DFT-LDA gives Hf-alloyed RP Sr3Ti2O7 (2 Ti → Hf per 2 f.u.) (lowest arrangement found, stress-free, space group Cc, the ideal Ruddlesden-Popper cell's axes a ≤ b) (remark: not checked against measurements; includes local shifts around the defects) an average a-axis polar displacement of titanium atoms of 0.060 Å, a b component of the average Ti polar displacement of 0.060 Å and a mean Ti polar displacement along the c axis of 0.058 Å.